{"formula": "Sr3Ca5Mn8O24 (strontium calcium manganese oxide)", "sg": "Pmc21", "case": "(110) slab", "xc": "r²SCAN", "surface energy [J/m²]": 1.39}
{"formula": "TaOI2Br", "sg": "Cm", "case": "(20-1) slab", "xc": "r2SCAN+rVV10", "surface energy [J/m²]": 0.12}
{"formula": "Sc6Mn3Ni6RuGa2", "sg": "C2/m", "case": "(20-1) slab", "xc": "r²SCAN", "surface energy [J/m²]": 1.80}
{"formula": "Mn-Ir-Ga compound MnIr4Ga", "sg": "P-6m2", "case": "(0001) slab", "xc": "r²SCAN", "surface energy [J/m²]": 1.72}
{"formula": "Th-Ir-Cu compound Th4Ir7Cu", "sg": "R-3m", "case": "(10-17) slab", "xc": "r²SCAN", "surface energy [J/m²]": 1.78}
{"formula": "Na4Li5Cu5SiTe9", "sg": "C2221", "case": "(910) surface", "xc": "r²SCAN", "surface energy [J/m²]": 0.34}
{"formula": "Co5Si3 (cobalt silicide)", "sg": "P63/mcm", "case": "(0001) slab", "xc": "r²SCAN", "surface energy [J/m²]": 1.82}
{"formula": "WCoB (tungsten cobalt boride)", "sg": "Pnma", "case": "(013) slab, nonmagnetic calculation", "xc": "r²SCAN", "surface energy [J/m²]": 3.72}